First-principles data

formula & space group & system & method & remark & γ_surf [J m⁻²] \\
\hline
Y₂PtGa₂ & C2/m & (010) surface plane, thickness t = 8.5 Å & HSE06 & doubtful: it includes the strain energy of another functional's geometry & 1.5 \\